DFT results

Lu2MnFeO6 in P21/c by r²SCAN -> average volume per atom 10.9 Å3/atom
Ir1 La1 Os1 Si1 in #63 by r²SCAN -> average volume per atom 19.3 Å3/atom